Ti2AlN in P63/mmc, interstitial silver diffusion by r2SCAN -> μ(Ag) at the transition state 0 μ_B, transition-state relaxation volume 15.7 Å³, minimum Ag-Al distance at the transition state 2.27 Å, minimum Ag-Ti distance at the transition state 2.58 Å